{"compound": "In3GaN4", "space_group": "Pm", "system": "Al substituting for Ga, 1 in 4", "method": "PET-OMat-S (machine-learned potential)", "substitution energy [eV]": -1.74}
{"compound": "TaN", "space_group": "P-62m", "system": "(10-10) surface, 7.5 Å film", "method": "PBEsol", "surface energy γ [J/m2]": 3.00}
{"compound": "CsNbF6", "space_group": "#148", "system": "(11-20) slab, 12.0 Å slab", "method": "PBEsol", "mean distance to the closest neighbouring atom [Å]": 2.047, "extent of the slab's atomic coordinates along the surface normal [Å]": 10.82, "closest atom–atom distance [Å]": 1.890}
{"compound": "HfNbCN", "space_group": "#160", "system": "(11-20) slab, 9.6 Å slab", "method": "PBE", "mean distance to the closest neighbouring atom [Å]": 2.150, "extent of the slab's atomic coordinates along the surface normal [Å]": 8.005, "closest atom–atom distance [Å]": 2.084}